TiNb [P-3c1] by r2SCAN → formation enthalpy 0.13 eV/atom
BaMg2P2 [I4/mmm] by HSEsol → formation enthalpy -1.04 eV/atom
Sc3Ga2 [P-3m1] by r2SCAN → formation enthalpy -0.42 eV/atom
YRuClO6 [P21/c] by r²SCAN+rVV10 → formation enthalpy -1.52 eV/atom
InZr2TiN5 [Cm] by r2SCAN → formation enthalpy -1.32 eV/atom
B6As [Cmce] by r²SCAN+rVV10 → formation enthalpy -0.21 eV/atom
Sr2SeO5 [Pnma], NSP calculation by r2SCAN → formation enthalpy -2.06 eV/atom
BaZrWN4 [R-3] by r2SCAN → formation enthalpy -1.22 eV/atom